compound; symmetry; functional; result; experimental value
Ga2LaZn2; I4/mmm, #139; PBEsol; "density 7.18 g/cm³; energy above competing phases -21 meV/atom; states at Fermi level 0.28 per eV per atom"; -
Ag4Sn; P21/m, #11; r2SCAN+rVV10; "density 10.09 g/cm³; energy above competing phases 1 meV/atom; cohesive energy 3.23 eV/atom; states at Fermi level 0.25 per eV per atom"; Ag4Sn (Mg type (hP2), P63/mmc): density 10 g/cm³
CN2OY4; R-3m, #166; PBEsol; "density 5.81 g/cm³; energy above competing phases 65 meV/atom; states at Fermi level 0.25 per eV per atom"; -
BiSb3Te6; P21/m; r2SCAN+rVV10; "density 6.53 g/cm³; energy above competing phases 40 meV/atom; cohesive energy 2.72 eV/atom"; -
AlBe2Hf2Ir5; P4/mbm, #127; r2SCAN; "density 16.40 g/cm³; energy above competing phases -33 meV/atom; cohesive energy 6.97 eV/atom; states at Fermi level 0.15 per eV per atom"; -
H3InO4Sr2; P3m1, #156; r2SCAN; "density 3.59 g/cm³; cohesive energy 4.28 eV/atom"; -
In4O5W; I4/m, #87; r2SCAN+rVV10; "density 7.78 g/cm³; energy above competing phases 115 meV/atom; cohesive energy 4.81 eV/atom; states at Fermi level 0.09 per eV per atom"; -
Au5Sb2; R-3m, #166; rev-vdW-DF2; "density 13.38 g/cm³; energy above competing phases 63 meV/atom; states at Fermi level 0.40 per eV per atom"; -
Lu3Mn5O14; R-3m, #166; r2SCAN+U; "density 7.38 g/cm³; energy above competing phases 25 meV/atom"; -
C3Hf2Nb; P-3m1, #164; r2SCAN; "density 11.17 g/cm³; energy above competing phases 1 meV/atom; cohesive energy 7.95 eV/atom; states at Fermi level 0.25 per eV per atom"; -
As4CaGd2Th; R-3m, #166; r2SCAN+rVV10; "density 6.99 g/cm³; cohesive energy 5.30 eV/atom"; -
CuNb3O8; P1, #1; PBEsol; "density 4.77 g/cm³; energy above competing phases 20 meV/atom"; -
MnN2Nd2; I4/mmm, #139; SCAN; "density 7.32 g/cm³; states at Fermi level 0.26 per eV per atom"; -
B2Cs2O6ScTl; P21, #4; r2SCAN; "density 4.60 g/cm³; energy above competing phases 23 meV/atom; cohesive energy 5.56 eV/atom"; -
Ge5P12S5; Pm, #6; r2SCAN+rVV10; "density 3.17 g/cm³; energy above competing phases 68 meV/atom; cohesive energy 3.64 eV/atom"; -
Ba5Ni6O12; P1, #1; r2SCAN+U; density 5.42 g/cm³; -
Ho2PdGe6; Amm2; r2SCAN; "density 8.17 g/cm³; energy above competing phases 84 meV/atom; states at Fermi level 0.22 per eV per atom"; -
ZnIn2SnN4; Pmn21; r2SCAN+rVV10; "density 6.78 g/cm³; energy above competing phases 6 meV/atom; cohesive energy 3.85 eV/atom"; -
CuAu-type BiNa; -; r2SCAN+rVV10; "density 6.95 g/cm³; energy above competing phases -50 meV/atom; cohesive energy 2.23 eV/atom; states at Fermi level 0.32 per eV per atom"; density 6.65 g/cm³ (X-ray)
LaNdZr2O7; Imma; r2SCAN; "density 6.16 g/cm³; energy above competing phases 1 meV/atom"; -
HgO6SbTe; P312, #149; r2SCAN+rVV10; "density 7.31 g/cm³; energy above competing phases 129 meV/atom; cohesive energy 3.62 eV/atom; states at Fermi level 0.17 per eV per atom"; -
BaSrAlSbO6; F-43m; r2SCAN; "density 6.39 g/cm³; cohesive energy 5.44 eV/atom"; -
AgBaP; P63/mmc, #194; r2SCAN+rVV10; "density 5.95 g/cm³; energy above competing phases -62 meV/atom; cohesive energy 3.87 eV/atom"; -
MoTa; Cmmm, #65; r2SCAN; "density 13.81 g/cm³; energy above competing phases -13 meV/atom; cohesive energy 7.00 eV/atom; states at Fermi level 0.54 per eV per atom"; -